Simulation summary

HSE06 gives a Ti-on-Cu substitution (Ti_Cu) in chalcostibite CuSbS2 (25% Ti substitution) (remark: doubtful: the run may have ended in a false, metastable or unconverged electronic or spin state) a calculated gap between filled and empty levels of 0.000 eV, a net spin moment of the cell of 0.499 μB and a largest spin moment on one atom of 0.410 μB.
HSE06 predicts that a neutral O vacancy (V_O) (site 2 of 2) in LiCO2 in P2_1/c (calculated in a cell of 32 atoms) has a calculated gap between filled and empty levels of 2.977 eV.
HSE06 predicts that a neutral Sn vacancy (V_Sn) (next to 2 Ge and 2 Si) in SnGe2Si4 in Imm2 (calculated in a cell of 28 atoms) has a calculated gap between filled and empty levels of 0.000 eV.
rSCAN gives a Rh-on-Pb substitution (Rh_Pb) in plattnerite (PbO2) (1 of 8 replaced) a calculated gap between filled and empty levels of 0.000 eV.
DD-RSH-CAM predicts that a B-on-Sn substitution (B_Sn) in Ca2SnO4 in Pbam (1 of 4 replaced) has a calculated gap between filled and empty levels of 3.972 eV, a net spin moment of the cell of 1 μB and a largest spin moment on one atom of 0.626 μB.
HSE12s+SOC gives In5AsSb4 in Cm a calculated gap between filled and empty levels of 0.048 eV.
PBEsol gives Tl2Cu2SnSe4 in Fmm2 a calculated gap between filled and empty levels of 0.122 eV.
r2SCAN gives Sr substituting for Ba in BaB6 in Pm-3m (1 in 8) a calculated gap between filled and empty levels of 0.000 eV.
HSE06 gives a neutral Sn vacancy (V_Sn) (site 2 of 2) in Sn4PtSe10 in P-3m1 (calculated in a cell of 45 atoms) (remark: doubtful: the cell's symmetry or starting geometry may have kept it from a lower structure) a calculated gap between filled and empty levels of 0.031 eV.
vdW-DF-cx gives Ru substituting for Ge in clinopyroxene MgGeO3 in C2/c (1 in 8) a calculated gap between filled and empty levels of 0.782 eV.
HSE06 gives a Pt-on-Zn substitution (Pt_Zn) in chalcopyrite ZnSiP2 in I-42d (1 of 8 replaced) a calculated gap between filled and empty levels of 0.000 eV.
rVV10 predicts that MoBr4 in C2/m has a calculated gap between filled and empty levels of 0.000 eV.
PBE0 gives a neutral F vacancy (V_F) in CsHgBiF6 in P312 (calculated in a cell of 27 atoms) a calculated gap between filled and empty levels of 2.338 eV and a net spin moment of the cell of 1 μB.
rVV10 predicts that a Pt-on-Sn substitution (Pt_Sn) in SnSb2Te4 in R-3m (1 of 4 replaced) has a calculated gap between filled and empty levels of 0.000 eV.
HSE06 predicts that a neutral Pb-on-Te antisite (next to 3 Pb and 3 Sn) in Pb2CdSnTe4 in R3m (32-atom cell) has a calculated gap between filled and empty levels of 0.184 eV.
HSE06 predicts that a Cs-on-Fr substitution (Cs_Fr) in FrTlCl3 in R-3 (1 of 6 replaced) has a calculated gap between filled and empty levels of 2.225 eV.